Simulation summary

wurtzstannite Cu2CdGeS4, Cl substituting for S (site 2 of 3), 1-in-16 replacement by PW91 (remark: doubtful: it includes the strain energy of another functional's geometry) → substitution energy 0.30 eV